{"compound": "Ru12YB6", "space_group": "R-3m, No. 166", "method": "HSE06", "density of states within about 0.4 eV of the Fermi level [states/eV per atom]": 0.494}
{"compound": "Cr5B3", "space_group": "I4/mcm", "system": "-1.5% biaxial strain in the (001) plane", "method": "PBEsol", "density of states within about 0.4 eV of the Fermi level [states/eV per atom]": 0.789, "energy relative to the unstrained cell [meV/atom]": 8.015, "mean in-plane stress, positive in tension [GPa]": -9.590}
{"compound": "GaHf6As2", "space_group": "P3, No. 143", "method": "PBEsol", "density of states within about 0.4 eV of the Fermi level [states/eV per atom]": 0.411}
{"compound": "WMoNb2V4Te16", "space_group": "Amm2, No. 38", "method": "r²SCAN+rVV10", "density of states within about 0.4 eV of the Fermi level [states/eV per atom]": 0.394, "spin polarisation near the Fermi level [%]": 16.05, "largest spin moment on one atom [μB]": 1.293}
{"compound": "TaNb2WSe8", "space_group": "Imm2", "method": "LDA", "density of states within about 0.4 eV of the Fermi level [states/eV per atom]": 0.625}
{"compound": "Fe2Al3Si", "space_group": "Fd-3m", "method": "LDA", "density of states within about 0.4 eV of the Fermi level [states/eV per atom]": 0.590}
{"compound": "AlRuNb", "space_group": "Amm2, No. 38", "method": "SCAN", "density of states within about 0.4 eV of the Fermi level [states/eV per atom]": 0.823}
{"compound": "Al5NiCoTi4", "space_group": "Pm, No. 6", "system": "under biaxial strain of -2% in the (010) plane", "method": "TM", "density of states within about 0.4 eV of the Fermi level [states/eV per atom]": 0.584}
{"compound": "InTlHf2Sc4", "space_group": "P4/mmm, No. 123", "system": "under biaxial strain of +1.5% in the (001) plane", "method": "HSE12s", "density of states within about 0.4 eV of the Fermi level [states/eV per atom]": 0.814, "energy relative to the unstrained cell [meV/atom]": 1.684, "mean in-plane stress, positive in tension [GPa]": 0.857}
{"compound": "Al6Sn4TiHf", "space_group": "I-42m, No. 121", "system": "lattice fixed to that of HfTiGa4Al6", "method": "r²SCAN+D3(BJ)-ATM", "density of states within about 0.4 eV of the Fermi level [states/eV per atom]": 0.350}
{"compound": "Cd3Al3Rh4Ir2", "space_group": "Pmmm, No. 47", "method": "r2SCAN", "density of states within about 0.4 eV of the Fermi level [states/eV per atom]": 0.350}
{"compound": "Si3C2Sn", "space_group": "P3m1, No. 156", "system": "external pressure of 12 GPa", "method": "PBEsol", "density of states within about 0.4 eV of the Fermi level [states/eV per atom]": 0.178}
{"compound": "HfSnPt2Te8", "space_group": "C2/m", "method": "LDA", "density of states within about 0.4 eV of the Fermi level [states/eV per atom]": 0.359}
{"compound": "BiPd6Sr", "space_group": "Cmmm, No. 65", "method": "PBEsol", "density of states within about 0.4 eV of the Fermi level [states/eV per atom]": 0.486}
{"compound": "PdCo2Se4", "space_group": "P1, No. 1", "system": "P1 ordering", "method": "PBEsol", "density of states within about 0.4 eV of the Fermi level [states/eV per atom]": 0.725, "energy relative to the C2/m order [meV/atom]": 21.45}
{"compound": "Ga2Mn5Ge", "space_group": "I-4m2, No. 119", "system": "under biaxial strain of +1% in the (001) plane", "method": "HSE12s", "remark": "not the ground state", "density of states within about 0.4 eV of the Fermi level [states/eV per atom]": 0.371, "largest spin moment on one atom [μB]": 4.181}
{"compound": "MnGeSe4", "space_group": "P2/m, No. 10", "system": "collinear AFM, moments changing sign from one (010) plane to the next", "method": "LDA", "density of states within about 0.4 eV of the Fermi level [states/eV per atom]": 0.467, "largest spin moment on one atom [μB]": 2.576}
{"compound": "Ruddlesden–Popper Cr3Sr4O10", "system": "under biaxial strain of +1.6% in the (001) plane, other dimensions fixed", "method": "r2SCAN", "remark": "not the ground state", "density of states within about 0.4 eV of the Fermi level [states/eV per atom]": 0.440, "spin polarisation near the Fermi level [%]": 99.80, "largest spin moment on one atom [μB]": 2.122, "energy relative to the unstrained cell [meV/atom]": 3.291, "mean in-plane stress, positive in tension [GPa]": 4.732}
{"compound": "Co2Mo3Fe9", "space_group": "Amm2, No. 38", "system": "external pressure of 10 GPa", "method": "r2SCAN", "remark": "doubtful", "density of states within about 0.4 eV of the Fermi level [states/eV per atom]": 0.614, "spin polarisation near the Fermi level [%]": 5.85, "largest spin moment on one atom [μB]": 3.003}
{"compound": "MnV11", "space_group": "Immm, No. 71", "method": "HSE06", "density of states within about 0.4 eV of the Fermi level [states/eV per atom]": 1.117}
{"compound": "PbSi5Ge6", "space_group": "P3m1, No. 156", "system": "external pressure of 0.5 GPa", "method": "r2SCAN", "density of states within about 0.4 eV of the Fermi level [states/eV per atom]": 0.137}
{"compound": "Co3Y3Ge", "space_group": "Cmcm, No. 63", "method": "PBEsol", "density of states within about 0.4 eV of the Fermi level [states/eV per atom]": 1.095, "shear modulus (Hill average) [GPa]": 31.45, "Young's modulus (Hill average) [GPa]": 85.65, "Poisson's ratio (Hill average)": 0.362, "longitudinal speed of sound in a polycrystal [km/s]": 4.602, "transverse speed of sound in a polycrystal [km/s]": 2.143}
{"compound": "Au3AgPd4V4", "space_group": "C2, No. 5", "method": "WC", "density of states within about 0.4 eV of the Fermi level [states/eV per atom]": 0.820, "largest spin moment on one atom [μB]": 0.003}
{"compound": "MgCdSc3Ag", "space_group": "I4/mmm", "system": "-1% biaxial strain in the (110) plane", "method": "r2SCAN", "density of states within about 0.4 eV of the Fermi level [states/eV per atom]": 0.869, "energy relative to the unstrained cell [meV/atom]": 1.420, "mean in-plane stress, positive in tension [GPa]": -0.958}